Computed values

1. monoclinic Ti3Sc2Te4 (C2/m): GGA-PBEsol magnetic moment 0.00 μ_B/atom
2. hexagonal ZrHgTe2 (P6_3/mmc): r²SCAN E_f -0.77 eV atom⁻¹
3. AgPS3 (C2/m): r2SCAN, on the structure from r2SCAN+D4, of the electrons alone r2SCAN refractive index 2.488, r2SCAN birefringence 0.324
4. hexagonal Ni2Ge (P-62m): r²SCAN ρ_calc 9.01 g/cm³, energy relative to the most stable decomposition products 6 meV/atom, atomisation energy per atom 4.65 eV atom⁻¹, total density of states (TDOS) at EF 0.32 per eV per atom
5. cubic Be5Ni (F-43m), spin polarization neglected: r²SCAN modulus of rigidity (G) 165 GPa, elastic modulus (E) 361 GPa
6. tetragonal NiAcLaO4 (I4mm): r²SCAN E_f -2.95 eV atom⁻¹
7. RbNaCu6S4 (P-1): DD-r2SCANH with spin-orbit coupling DD-r²SCANH Eg(min. direct) − Eg(fundamental) 0.00 eV
8. triclinic Li11Co6O18 (P1): r2SCAN+U computed minimum vertical gap between the valence and conduction bands 0.75 eV